First-principles data

- rhombohedral GeBiSbSe4 (space group R3m), V_Sb^×, relative to the pure elements, supercell of 28 atoms: rev-vdW-DF2 E_form 1.56 eV
- trigonal ordered Sn0.5Si0.5C (space group P3m1), V_Sn^× (site 1 of 3), relative to the pure elements, supercell of 36 atoms: PBE+D3(BJ) (remark: doubtful: it includes the strain energy of another functional's geometry) E_form 5.78 eV
- monoclinic ordered Sn0.5Ge0.25Si0.25O2 (space group C2), V_O^× (next to 1 Ge), relative to the pure elements, supercell of 24 atoms: PBEsol (remark: doubtful: it relaxed to a cell whose proportions differ from the given one's by over 8%) E_form 3.46 eV
- trigonal PtCuAl3 intermetallic (space group P3m1), V_Cu^×, relative to the pure elements, supercell of 30 atoms: MACE-MPA-0 (machine-learned potential) E_form 0.80 eV
- cubic Ti2C (titanium carbide) (space group Fd-3m), H_i^×, 24-atom supercell, C-rich conditions: PET-OMAD-S (machine-learned potential) E_form -1.21 eV
- O1-NiO2 (space group P-3m1), neutral F interstitial, 27-atom cell, Ni-rich: WC (remark: doubtful: it includes the strain energy of another functional's geometry) E_form 1.45 eV
- ordered W0.5Mo0.5S2, V_Mo^× in a sheet, relative to the pure elements, supercell of 36 atoms: PBE E_form 6.84 eV
- monoclinic Cd3SSe2 (space group Cm), V_Cd^× (site 1 of 6), relative to the pure elements, supercell of 36 atoms: MACE-MPA-0 (machine-learned potential) E_form 2.15 eV
- rhombohedral GeSb2Se4 (space group R3m), V_Ge^×, relative to the pure elements, supercell of 28 atoms: PET-MAD-S 1.6 (machine-learned potential) (remark: doubtful: it includes the strain energy of another functional's geometry) E_form 1.02 eV
- trigonal TaSi4C5 (space group P3m1), V_Si^× (site 1 of 4), relative to the pure elements, supercell of 40 atoms: PBE (remark: doubtful: it includes the strain energy of another functional's geometry) E_form 6.36 eV
- monoclinic TiNbMoSi6 (titanium niobium molybdenum silicide) (space group P2), V_Nb^×, relative to the pure elements, supercell of 36 atoms: PET-OMat-S (machine-learned potential) E_form 3.81 eV
- Mo4S2SeTe5 (space group Pm), neutral Te vacancy (site 5 of 5), 24-atom cell, from the pure elements: rVV10 (remark: doubtful: it includes the strain energy of another functional's geometry) E_form 2.16 eV